At the ωB97X-D3(BJ) level, gaseous W(CO)4(NH3)⁺ (doublet, cation of: amminetetracarbonyltungsten) shows a largest C-W-N angle of 158 degrees.